The reaction O-[C4H12NSi]* + HfCl4 → O-HfCl3* + [C4H12NSi]Cl at a full inhibitor layer of bis(dimethylamino)dimethylsilane (bound by SiMe2(NMe2)2 + H* → SiC4H12N* + C2H7N; 1.8 per nm²), less one molecule per cell, on a-Al2O3 slab with 7.2 surface OH per nm² (1.11 nm² cell, gas at 10 Pa) was studied in transition-state theory on rev-vdW-DF2//r²SCAN+rVV10 (remark: not checked against measurements; an unconfirmed saddle; one patch of a glass that a learned potential made; the slab has a lower form; with estimated vibrations), where its log10 of the rate constant of the reaction from the adsorbed state in s⁻¹ (250 °C) equals -10.6.